DFT results

Crystal & System & Functional & Remark & Result \\
\hline
missing O atom near the interface of amorphous SiO2 with amorphous InGaZnO4, atomistic model 2 & 1.8 Å into the amorphous SiO2 from interface 1, total charge 0, reaction: Si-Si + HF → Si-F + H-Si & r2SCAN+rVV10 & one path at one site in one model; may include a change elsewhere in the stack; not checked against measurements & energy of the transition state relative to the neutral site alone and HF in the gas 0.50 eV; energy of the final state relative to the neutral site alone and HF in the gas -3.34 eV \\
regular Al-O bonding site near the all-amorphous interface of Al2O3 on InGaZnO4 & 0.3 Å into the amorphous InGaZnO4 from interface 1, total charge 0, reaction: among the atoms of Al-O + HF, a step that breaks In-O, In-O, In-O, In-O, In-O, O-Al and O-H and forms In-F, In-O, In-O, In-O, In-O, O-Al and O-H & hybrid DFT (HSE06) & one path at one site in one model; a more direct path may be much lower; may include a change elsewhere in the stack; not checked against measurements & energy of the transition state relative to the neutral site alone and HF in the gas 1.24 eV \\
regular Hf-O bonding site near the all-amorphous interface of HfO2 on InGaZn4O7 & 1.7 Å into the amorphous HfO2 from interface 2, total charge 0, reaction: among the atoms of Hf-O + HF, a step that breaks In-F, Zn-F, Hf-O, Hf-O and O-H and forms Zn-O, O-H, Hf-F and Hf-F & HISS & one path at one site in one model; a more direct path may be much lower; not checked against measurements & energy of the transition state relative to the neutral site alone and HF in the gas 1.78 eV \\
a regular Zn-O bond near the interface of amorphous HfO2 on amorphous InGaZnO4 & 0.4 Å into the amorphous HfO2 from interface 1, total charge 0, reaction: among the atoms of Zn-O + HF, a step that breaks Ga-O, Ga-O, Zn-O, Zn-O, O-H, Hf-O and Hf-O and forms Zn-O, O-H and Hf-O & r2SCAN+rVV10 & one path at one site in one model; a more direct path may be much lower; more than one step, with one saddle converged; not checked against measurements & energy of the transition state relative to the neutral site alone and HF in the gas 0.38 eV \\
regular In-O bonding site near the all-amorphous interface of Al2O3 on In3GaZn2O8 & 1.7 Å into the amorphous In3GaZn2O8 from interface 1, total charge 0, reaction: among the atoms of In-O + HF, a step that breaks In-O, Zn-O, O-Al and O-H and forms Ga-F, In-O, In-O and O-H & RPBE & one path at one site in one model; a more direct path may be much lower; not checked against measurements & energy of the transition state relative to the neutral site alone and HF in the gas 1.55 eV \\
vacant O site near the interface of the HfO2/SiO2 stack on the (001) face of Si & 0.7 Å into the amorphous SiO2 from interface 1, the upper (001) face of Si against SiO2, total charge 0, reaction: Si-Si + HF → Si-F + H-Si & RPBE & one path at one site in one model; an end point may not be fully relaxed; not checked against measurements & energy of the transition state relative to the neutral site alone and HF in the gas 1.16 eV; energy of the final state relative to the neutral site alone and HF in the gas -1.33 eV \\
O vacancy near the interface of SiO2 on Si0.75Ge0.25(001) at the in-plane lattice constant of Si & 0.9 Å into the Si0.75Ge0.25 from interface 1, total charge 0, reaction: Si-Si + HF → Si-F + H-Si & RPBE & one path at one site in one model; not checked against measurements & energy of the transition state relative to the neutral site alone and HF in the gas 1.28 eV; energy of the final state relative to the neutral site alone and HF in the gas -0.74 eV \\
regular Al-O bond near the interface of Al2O3 on Ga-terminated GaAs(001) & 1.2 Å into the amorphous Al2O3 from interface 1, the upper cation-terminated (001) face of GaAs against Al2O3, total charge 0, reaction: Al-O + HF → Al-F + H-O & RPBE & one path at one site in one model; the bonds that change differ from those named; may include a change elsewhere in the stack; not checked against measurements & energy of the transition state relative to the neutral site alone and HF in the gas 1.38 eV; energy of the final state relative to the neutral site alone and HF in the gas -0.03 eV \\
regular Al-O bond near the interface of Al2O3 on GaN(0001) & 1.6 Å into the amorphous Al2O3 from interface 1, the Ga face, (0001), of GaN against Al2O3, total charge 0, reaction: among the atoms of Al-O + HF, a step that breaks O-Al, Al-O and O-Al and forms Ga-O, O-Al, O-Al, O-Al, Al-O and Al-F & r2SCAN+rVV10 & one path at one site in one model; a more direct path may be much lower; not checked against measurements & energy of the transition state relative to the neutral site alone and HF in the gas 1.03 eV \\
regular Si-N bond near the interface of nitrided SiO2 on 4H-SiC(11-20) & 0.8 Å into the 4H-SiC from interface 1, total charge 0, reaction: among the atoms of Si-N + HF, a step that breaks F-H and forms Si-F and N-H & HISS & one path at one site in one model; a more direct path may be much lower; not checked against measurements & energy of the transition state relative to the neutral site alone and HF in the gas 1.74 eV \\
regular near-interface Ge-Ge bond in a nitrided-GeO2/Ge(001) stack & 1.1 Å into the Ge from interface 2, total charge 0, reaction: among the atoms of Ge-Ge + HF, a step that breaks Ge-Ge and F-H and forms Ge-H, Ge-H and Ge-F & DFT (r2SCAN) & one path at one site in one model; a more direct path may be much lower; not checked against measurements & energy of the transition state relative to the neutral site alone and HF in the gas 1.68 eV \\
a regular Hf-O bond near the interface of amorphous HfO2 on amorphous InGa3Zn2O8 & 1.6 Å into the amorphous HfO2 from interface 2, total charge 0, reaction: Hf-O + HF → Hf-F + H-O & HISS & one path at one site in one model; a doubtful saddle; no saddle lies above both ends; more than one step, with one saddle converged; not checked against measurements & energy of the transition state relative to the neutral site alone and HF in the gas 0.85 eV \\
regular Si-N bond near the interface of nitrided SiO2 on Si(001) & 1.5 Å into the amorphous SiO2 from interface 1, total charge 0, reaction: Si-N + HF → Si-F + H-N & hybrid DFT (HSE06) & one path at one site in one model; may include a change elsewhere in the stack; more than one step, with one saddle converged; not checked against measurements & energy of the transition state relative to the neutral site alone and HF in the gas 1.09 eV \\